Calculated properties

Formula; Space group; Case; Functional; Remark; Result
Al3Ti2Mg (131); Cmmm, orthorhombic; -; r2SCAN; -; surface formation energy 1.51 J/m^2
AgGaTeS; Cc; (11-1) surface; r²SCAN+rVV10; -; surface formation energy 0.48 J/m^2
Fe4Co5; I4/mmm; (110) surface; BEEF-vdW, on RPBE's structures; -; BEEF-vdW oxygen adsorption energy E_ads -0.56 eV
Ga4CaO7 (111); C2/c, monoclinic; -; r²SCAN+rVV10; "about 0.3 eV more on a face of like energy; a learned potential puts a cut that couldn't be used 0.21 J/m² lower"; "electron affinity (semilocal DFT) 3.49 eV; semilocal ionization energy 6.80 eV"